Computed values

Calculations on the reaction Hf(NMe2)4 → C8H23HfN4* + H* (by C-H scission; Hf(NMe2)4 = tetrakis(dimethylamido)hafnium) at a full inhibitor layer of aniline (bound by aniline → C6H6N* + ½ H2; 2.6 per nm²) on clean Mo(110) (surface cell area 1.54 nm², p = 10 Pa) with transition-state theory on optB88-vdW//r²SCAN+rVV10 (remark: not checked against measurements; with estimated vibrations) yield a log10 of the rate constant of the reaction from the adsorbed state in s⁻¹ (250 °C) of -5.1. Calculations on a Ga atom (bonded to 4 O at 1.83 to 1.93 Å) in low-density amorphous InGaZnO₄ (5.53 g/cm³) (quenched structure 4, no defects) with HSE06 on r²SCAN geometries (remark: such values missed their lab check; a learned potential made the glass) yield a quadrupole coupling C_Q of ⁷¹Ga of 21.3 MHz. Calculations on the band of the bend of SiH bonded to two Cl and O (mixed with the skeletal bend at SiH bonded to two Cl and O; the higher in wavenumber of 2 such; one mode per cell) at the reacting site before the step O-SiHCl2* + H2O → O-SiHCl(OH)* + HCl (earlier: SiHCl3 binds at O-H and loses Cl as HCl) on amorphous SiO₂ with 4.1 OH/nm² (cell area 1.5 nm²) with PBEsol (remark: not checked against measurements; one small patch, and a learned potential made the glass; rough, from few k-points) yield an infrared intensity (per cell, summed over both in-plane directions) of 190 km/mol. Calculations on the etch step (*Si)3Si• + HBr(g) → (*Si)3SiBr + H(g) (the dangling bond taking Br from HBr) on hydrogen-terminated silicon (111) with one Si-H bond per top-layer atom (1.15 nm² surface cell) with transition-state theory on HSE06-D3(BJ)//r²SCAN+rVV10 with a ωB97M-V cluster correction (remark: r2SCAN+rVV10 missed its lab check on barriers; semilocal DFT tends to lower or remove radicals' barriers) yield a log10 of the rate of crossing the barrier in s⁻¹ (from the gas at 1 Torr, per free site, 25 °C) of -2.3, a log10 of the rate of crossing the barrier in s⁻¹ (from the gas at 1 Torr, per free site, 250 °C) of 0.4, a log10 of the rate of crossing the barrier in s⁻¹ (from the gas at 1 Torr, per free site, 600 °C) of 2.1, a log10 of the rate constant of crossing the barrier in s⁻¹ (from the adsorbed state, 25 °C) of 4.8 and a log10 of the rate constant of crossing the barrier in s⁻¹ (from the adsorbed state, 250 °C) of 8.7. With r2SCAN, we obtain for interstitial H in amorphous In-Ga-Zn oxide (In:Ga:Zn = 1:2:1) (mean over O sites bonded to 1 In + 1 Ga + 1 Zn) (remark: a learned potential made the glass; not checked against measurements) an energy relative to the average O site (charge +1) of -0.21 eV. With CCSD(T)//PBE0-D3(BJ), we obtain for the gas-phase reaction V(OMe)4 → VH(OMe)3 + HCHO (remark: not checked against measurements) a reaction enthalpy at 298 K of 221.6 kJ/mol. Calculations on aqueous [Hf(C3H2O4)(H2O)6]²⁺ (square antiprismatic, singlet, ligand bound by 2 carboxyl O; ligand, in any protonation state: malonate) with ωB97M-V/SMD//B3LYP-D4 with no outer waters yield an intrinsic atomic orbital charge on Hf of 1.82 e, an intrinsic atomic orbital charge on the malonate ligand of -1.18 e, a mean intrinsic atomic orbital charge per water ligand of 0.23 e and an intrinsic atomic orbital charge on the most positive H of 0.451 e. With LDA, we obtain for Hf₀.₅Zr₀.₅O₂ (polar orthorhombic, Pca2_1) co-doped with Y on 6.25% and Ga on 6.25% of cation sites, with charge-compensating vacancies on 3.12% of the O sublattice (cell and ions relaxed to zero stress, single Hf₁₄Zr₁₄Y₂Ga₂O₆₂ SQS cell) (remark: not checked against measurements) a mean optical permittivity of 5.16.